DFT results

The 121Sb Mössbauer parameters of Ca2SbSe in C2/m was studied in r2SCAN+rVV10, where its isomer shift at Sb nuclei (InSb standard) equals -0.12 mm/s, its Sb Mössbauer quadrupole coupling constant e²qQ equals 13.63 mm/s, its Sb-site Vzz equals -31.1 ×10²¹ V/m² and its ηQ(Sb) equals 0.64.
The 121Sb Mössbauer parameters of Zr4ZnSb in P4/mcc was studied in r2SCAN, where its isomer shift at Sb nuclei (InSb standard) equals 1.47 mm/s, its Sb Mössbauer quadrupole coupling constant e²qQ equals -11.81 mm/s, its Sb-site Vzz equals 26.9 ×10²¹ V/m² and its ηQ(Sb) equals 0.00.
The 121Sb Mössbauer parameters of SbF3 in Imm2 was studied in r2SCAN+rVV10, where its isomer shift at Sb nuclei (InSb standard) equals -6.29 mm/s, its Sb Mössbauer quadrupole coupling constant e²qQ equals 15.71 mm/s, its Sb-site Vzz equals -35.8 ×10²¹ V/m² and its ηQ(Sb) equals 0.38.
Within r2SCAN, the 121Sb Mössbauer spectrum of Ba2NbSbO6 in Pmmn is found to have an isomer shift at Sb nuclei (InSb standard) of -4.99 mm/s, a Sb Mössbauer quadrupole coupling constant e²qQ of 13.24 mm/s, a Sb-site Vzz of -30.2 ×10²¹ V/m² and a ηQ(Sb) of 0.54.
Within r2SCAN, the 121Sb Mössbauer spectrum of Ag2Au6Sb in Cmmm is found to have an isomer shift at Sb nuclei (InSb standard) of -1.85 mm/s, a Sb Mössbauer quadrupole coupling constant e²qQ of -5.64 mm/s, a Sb-site Vzz of 12.9 ×10²¹ V/m² and a ηQ(Sb) of 0.36.
The 121Sb Mössbauer parameters of La5SbSe4 in I4/mmm was studied in r2SCAN+rVV10, where its isomer shift at Sb nuclei (InSb standard) equals 1.03 mm/s, its Sb Mössbauer quadrupole coupling constant e²qQ equals -1.34 mm/s, its Sb-site Vzz equals 3.06 ×10²¹ V/m² and its ηQ(Sb) equals 0.00.
The 121Sb Mössbauer parameters of Ba7InSb2O2 in I4/mmm was studied in r2SCAN+rVV10, where its isomer shift at Sb nuclei (InSb standard) equals 1.22 mm/s, its Sb Mössbauer quadrupole coupling constant e²qQ equals 2.63 mm/s, its Sb-site Vzz equals -6.00 ×10²¹ V/m² and its ηQ(Sb) equals 0.15.
The 121Sb Mössbauer spectrum of SrEu2SbBr3 in P4/mmm was studied in r2SCAN+rVV10, where its isomer shift at Sb nuclei (InSb standard) equals 1.56 mm/s, its Sb Mössbauer quadrupole coupling constant e²qQ equals -0.31 mm/s, its Sb-site Vzz equals 0.72 ×10²¹ V/m² and its ηQ(Sb) equals 0.00.
The 121Sb Mössbauer parameters of MgAg6Sb in P4/mmm was studied in r2SCAN, where its isomer shift at Sb nuclei (InSb standard) equals -1.35 mm/s, its Sb Mössbauer quadrupole coupling constant e²qQ equals 5.90 mm/s, its Sb-site Vzz equals -13.5 ×10²¹ V/m² and its ηQ(Sb) equals 0.00.
Within r2SCAN+rVV10, the 121Sb Mössbauer parameters of Ba2SrCaSb2O in Immm is found to have an isomer shift at Sb nuclei (InSb standard) of 1.51 mm/s, a Sb Mössbauer quadrupole coupling constant e²qQ of 1.82 mm/s, a Sb-site Vzz of -4.16 ×10²¹ V/m² and a ηQ(Sb) of 0.55.
Within r2SCAN+rVV10, the 121Sb Mössbauer spectrum of SnSbAs2 in Cm is found to have an isomer shift at Sb nuclei (InSb standard) of -3.74 mm/s, a Sb Mössbauer quadrupole coupling constant e²qQ of 1.80 mm/s, a Sb-site Vzz of -4.10 ×10²¹ V/m² and a ηQ(Sb) of 0.07.
Within r2SCAN+rVV10, the 121Sb Mössbauer parameters of SrAgSbTe3 in P21/m is found to have an isomer shift at Sb nuclei (InSb standard) of -7.12 mm/s, a Sb Mössbauer quadrupole coupling constant e²qQ of 2.66 mm/s, a Sb-site Vzz of -6.08 ×10²¹ V/m² and a ηQ(Sb) of 0.12.
The 121Sb Mössbauer parameters of Hf6BSb2 in P-62m was studied in r2SCAN, where its isomer shift at Sb nuclei (InSb standard) equals 2.52 mm/s, its Sb Mössbauer quadrupole coupling constant e²qQ equals 0.68 mm/s, its Sb-site Vzz equals -1.56 ×10²¹ V/m² and its ηQ(Sb) equals 0.00.
The 121Sb Mössbauer parameters of Sc5SbAs4 in I4/m was studied in r2SCAN, where its isomer shift at Sb nuclei (InSb standard) equals 1.20 mm/s, its Sb Mössbauer quadrupole coupling constant e²qQ equals 1.70 mm/s, its Sb-site Vzz equals -3.88 ×10²¹ V/m² and its ηQ(Sb) equals 0.00.
Within r2SCAN+rVV10, the 121Sb Mössbauer spectrum of AuSbSe3 in C2/m is found to have an isomer shift at Sb nuclei (InSb standard) of -4.44 mm/s, a Sb Mössbauer quadrupole coupling constant e²qQ of 5.59 mm/s, a Sb-site Vzz of -12.7 ×10²¹ V/m² and a ηQ(Sb) of 0.59.
Within r2SCAN, the 121Sb Mössbauer parameters of Li3LaSb2 in P-3m1 is found to have an isomer shift at Sb nuclei (InSb standard) of 1.50 mm/s, a Sb Mössbauer quadrupole coupling constant e²qQ of -0.57 mm/s, a Sb-site Vzz of 1.30 ×10²¹ V/m² and a ηQ(Sb) of 0.00.